First-principles data

## KClF6 (R-3), +2.25% uniaxial strain along [11-20], other dimensions held
DFT (LDA) results
energy relative to the unstrained structure: 0.966 meV per atom
longitudinal stress in uniaxial tension (+) or compression (−): 0.980 GPa

## antifluorite K<sub>2</sub>Te, +3% [001] uniaxial strain
DFT-r2SCAN results
energy relative to the unstrained structure: 2.351 meV per atom
longitudinal stress in uniaxial tension (+) or compression (−): 0.571 GPa

## Si (No. 206), (001) in-plane biaxial strain of -1%
DFT-PBEsol results
energy relative to the unstrained structure: 2.099 meV per atom
direction-averaged in-plane stress σ<sub>ip</sub> (positive for tension): -1.932 GPa

## Ga<sub>3</sub>PAs<sub>2</sub> (No. 119), (001) in-plane biaxial strain of +2.4%
WC results
energy relative to the unstrained structure: 9.047 meV per atom
direction-averaged in-plane stress σ<sub>ip</sub> (positive for tension): 2.647 GPa

## SnBi<sub>2</sub>Se<sub>2</sub>Te<sub>2</sub> (No. 160), +1.6% equibiaxial strain in (0001), other strain components zero
rVV10 results
energy relative to the unstrained structure: 4.741 meV per atom
direction-averaged in-plane stress σ<sub>ip</sub> (positive for tension): 1.407 GPa

## cubic Na3Sb (Fm-3m), -1% uniaxial strain along [001]
TPSS results
energy relative to the unstrained structure: 0.236 meV per atom
longitudinal stress in uniaxial tension (+) or compression (−): -0.116 GPa

## half-Heusler TiPtGe, +2% [001] uniaxial strain
SOGGA11 results
energy relative to the unstrained structure: 2.948 meV per atom
longitudinal stress in uniaxial tension (+) or compression (−): 2.720 GPa

## SrAl<sub>2</sub>O<sub>4</sub> (No. 5), (010) in-plane biaxial strain of -1.5%
DFT-r2SCAN results
energy relative to the unstrained structure: 2.945 meV per atom
direction-averaged in-plane stress σ<sub>ip</sub> (positive for tension): -2.307 GPa

## HfPtS4 (P-3m1), -1% biaxial strain in the (0001) plane
optB88-vdW results
energy relative to the unstrained structure: 2.487 meV per atom
direction-averaged in-plane stress σ<sub>ip</sub> (positive for tension): -1.966 GPa

## Rb<sub>2</sub>ZrCl<sub>2</sub>I<sub>4</sub> (No. 12), (001) in-plane biaxial strain of +1.5%
DFT-PBEsol results
energy relative to the unstrained structure: 1.393 meV per atom
direction-averaged in-plane stress σ<sub>ip</sub> (positive for tension): 0.386 GPa

## BaTiF<sub>6</sub> (No. 166), uniaxial strain ∥ [11-20]: +2.4%, transverse dimensions constant
PET-OMat-S (machine-learned potential) results
energy relative to the unstrained structure: 1.866 meV per atom
longitudinal stress in uniaxial tension (+) or compression (−): 1.554 GPa

## Al<sub>2</sub>NP (No. 156), +1% equibiaxial strain in (0001), other strain components zero
DFT-PBEsol results
energy relative to the unstrained structure: 2.292 meV per atom
direction-averaged in-plane stress σ<sub>ip</sub> (positive for tension): 2.488 GPa

## Al<sub>3</sub>NPAs (No. 156), uniaxial strain ∥ [1-100]: +2%, transverse dimensions constant
DFT-r2SCAN results
energy relative to the unstrained structure: 2.753 meV per atom
longitudinal stress in uniaxial tension (+) or compression (−): 2.254 GPa

## GePTe<sub>3</sub> (No. 148), (0001) in-plane biaxial strain of +3%
PET-OMAD-S+D3(BJ) (machine-learned potential) results
energy relative to the unstrained structure: 9.910 meV per atom
direction-averaged in-plane stress σ<sub>ip</sub> (positive for tension): 2.264 GPa

## MgCdHg<sub>3</sub>S<sub>5</sub> (No. 160), (10-10) in-plane biaxial strain of -1.5%
PBEsol+D3(BJ) results
energy relative to the unstrained structure: 2.295 meV per atom
direction-averaged in-plane stress σ<sub>ip</sub> (positive for tension): -1.020 GPa

## YSH (No. 194), (11-20) in-plane biaxial strain of +2%
DFT-r2SCAN results
energy relative to the unstrained structure: 7.724 meV per atom
direction-averaged in-plane stress σ<sub>ip</sub> (positive for tension): 3.919 GPa

## RhAsSe (No. 198), (111) in-plane biaxial strain of -0.75%
DFT-PBEsol results
energy relative to the unstrained structure: 1.667 meV per atom
direction-averaged in-plane stress σ<sub>ip</sub> (positive for tension): -2.083 GPa

## GeSi3 (R3m), +1.6% biaxial strain in the (0001) plane
PET-OMAD-S (machine-learned potential) results
energy relative to the unstrained structure: 5.949 meV per atom
direction-averaged in-plane stress σ<sub>ip</sub> (positive for tension): 2.826 GPa

## Pb<sub>4</sub>CdSTe<sub>4</sub> (No. 166), +2% [1-100] uniaxial strain
MACE-MPA-0 (machine-learned potential) results
energy relative to the unstrained structure: 1.508 meV per atom
longitudinal stress in uniaxial tension (+) or compression (−): 0.724 GPa

## LuScTe<sub>2</sub>BrCl (No. 25), (001) in-plane biaxial strain of -3%
rVV10 results
energy relative to the unstrained structure: 18.08 meV per atom
direction-averaged in-plane stress σ<sub>ip</sub> (positive for tension): -3.242 GPa

## MgLaCuP2 (P3m1), -2.4% biaxial strain in the (11-20) plane, other dimensions held
OFR2 results
energy relative to the unstrained structure: 15.33 meV per atom
direction-averaged in-plane stress σ<sub>ip</sub> (positive for tension): -5.234 GPa

## Cd<sub>2</sub>Hg<sub>3</sub>S<sub>3</sub>Se<sub>2</sub> (No. 44), (001) in-plane biaxial strain of +1.2%
DFT-PBEsol results
energy relative to the unstrained structure: 0.973 meV per atom
direction-averaged in-plane stress σ<sub>ip</sub> (positive for tension): 0.489 GPa

## GaBAs<sub>2</sub> (No. 156), +2.4% equibiaxial strain in (0001), other strain components zero
DFT-r2SCAN results
energy relative to the unstrained structure: 14.20 meV per atom
direction-averaged in-plane stress σ<sub>ip</sub> (positive for tension): 4.949 GPa

## Tl2HSBr (P21/m), -1% uniaxial strain along [100]
DFT-PBEsol results
energy relative to the unstrained structure: 0.131 meV per atom
longitudinal stress in uniaxial tension (+) or compression (−): -0.173 GPa